- Rb3SeF [Pm-3m]: hybrid DFT (HSE06) theoretical band gap 2.86 eV